DFT results

According to DFT-r2SCAN, the 18 In atoms in a-InGaZnO (In:Ga:Zn = 1:1:2) (melt-quench model no. 2, without defects) (remark: not checked against measurements; a learned potential made the glass) has a mean In 1s core-level binding-energy shift in the initial-state approximation for the 11 sites bonded to 5 O, with respect to the mean of all In sites of 0.09 eV and a mean In 1s core-level binding-energy shift in the initial-state approximation for the 7 sites bonded to 6 O, with respect to the mean of all In sites of -0.14 eV.
At the DFT-r2SCAN level, the 36 In atoms in amorphous In-Ga-Zn oxide (In:Ga:Zn = 2:1:1) (defect-free, quenched sample 4) (remark: not checked against measurements; a learned potential made the glass) shows a mean In 1s core-level binding-energy shift in the initial-state approximation for the 16 sites bonded to 5 O, with respect to the mean of all In sites of 0.09 eV and a mean In 1s core-level binding-energy shift in the initial-state approximation for the 20 sites bonded to 6 O, with respect to the mean of all In sites of -0.07 eV.
At the DFT-r2SCAN level, the 24 In atoms in low-density amorphous InGaZnO4 (5.24 g/cm³) (melt-quench model no. 2, without defects) (remark: not checked against measurements; a learned potential made the glass) shows a mean In 1s core-level binding-energy shift in the initial-state approximation for the 3 sites bonded to 4 O, with respect to the mean of all In sites of 0.27 eV, a mean In 1s core-level binding-energy shift in the initial-state approximation for the 13 sites bonded to 5 O, with respect to the mean of all In sites of 0.00 eV and a mean In 1s core-level binding-energy shift in the initial-state approximation for the 7 sites bonded to 6 O, with respect to the mean of all In sites of -0.08 eV.
According to DFT-r2SCAN, the 24 In atoms in a-InGaZnO (In:Ga:Zn = 2:1:3) (melt-quench model no. 1, without defects) (remark: not checked against measurements; a learned potential made the glass) has a mean In 1s core-level binding-energy shift in the initial-state approximation for the 5 sites bonded to 5 O, with respect to the mean of all In sites of 0.13 eV and a mean In 1s core-level binding-energy shift in the initial-state approximation for the 18 sites bonded to 6 O, with respect to the mean of all In sites of -0.02 eV.